[r2SCAN+D3(BJ)] orthorhombic molybdenum niobium tin sulfide (Mo2NbSnS8) (No. 38): longest distance from Sn to its first shell of neighbours = 2.580 Å
[r2SCAN+rVV10] triclinic SnC2N2Se2 (No. 2), at 2 GPa: longest distance from Sn to its first shell of neighbours = 2.301 Å, change in volume = -9.056 %
[r²SCAN] orthorhombic Sn3MgPbSe2Te3 (No. 38), -0.5% biaxial strain in the (001) plane: longest distance from Sn to its first shell of neighbours = 3.564 Å, strain normal to the (001) plane = 0.088 %
[HSE06+D3] monoclinic stannic sulfide (SnS2) (No. 14), -3% biaxial strain in the (100) plane: longest distance from Sn to its first shell of neighbours = 2.413 Å, strain normal to the (100) plane = 1.745 %
[r2SCAN+D3(BJ)] monoclinic tin zinc oxide (SnZnO2) (No. 11), at 5 GPa: longest distance from Sn to its first shell of neighbours = 2.247 Å, change in volume = -7.189 %
[r²SCAN] orthorhombic PdSn4 intermetallic (No. 68), +1% biaxial strain in the (001) plane: longest distance from Sn to its first shell of neighbours = 2.815 Å, strain normal to the (001) plane = -1.562 %
[rev-vdW-DF2] orthorhombic lead tin sulfide (Pb3SnS4) (No. 25): longest distance from Sn to its first shell of neighbours = 3.238 Å
[r²SCAN] monoclinic AuCu3Sn4 intermetallic (No. 12), -0.8% biaxial strain in the (100) plane: longest distance from Sn to its first shell of neighbours = 2.802 Å, strain normal to the (100) plane = 0.570 %
[r²SCAN] monoclinic Si5Ge3Sn2 (No. 8), -0.75% uniaxial strain along [001]: longest distance from Sn to its first shell of neighbours = 2.636 Å, mean transverse strain = 0.129 %
[r²SCAN] orthorhombic Pb5Ge2Sn3 (No. 44), +2% biaxial strain in the (010) plane: longest distance from Sn to its first shell of neighbours = 2.940 Å, strain normal to the (010) plane = -1.742 %
[r2SCAN+rVV10] orthorhombic Sn2SeTe (No. 31), +1.6% uniaxial strain along [100]: longest distance from Sn to its first shell of neighbours = 2.968 Å, mean transverse strain = -0.634 %
[HSE06] orthorhombic SnPb4Se2Te3 (No. 44), +1.5% biaxial strain in the (010) plane: longest distance from Sn to its first shell of neighbours = 3.203 Å, strain normal to the (010) plane = -0.204 %
[r²SCAN] Sn3S (Pmm2), +3% biaxial strain in the (001) plane: longest distance from Sn to its first shell of neighbours = 3.102 Å, strain normal to the (001) plane = -2.352 %
[PBEsol] NbSn2PtTe7Se (Pm), -1.5% uniaxial strain along [001]: longest distance from Sn to its first shell of neighbours = 3.063 Å, mean transverse strain = 0.643 %
[rev-vdW-DF2] monoclinic vanadium tin platinum sulfide (VSn2PtS8) (No. 10), -1.2% uniaxial strain along [100]: longest distance from Sn to its first shell of neighbours = 2.565 Å, mean transverse strain = 0.469 %
[r²SCAN] monoclinic SnZrS2Se2 (No. 8), +3% biaxial strain in the (010) plane: longest distance from Sn to its first shell of neighbours = 2.793 Å, strain normal to the (010) plane = -1.483 %